Task: estimate the hybrid DFT (HSE06) result for rhombohedral RbOsF6 (R-3m, no. 166).
Answer: D_calc 4.580 g/cm3, average nearest-neighbor distance 2.024 Å, lattice parameter a 7.874 Å and c-axis lattice parameter 7.894 Å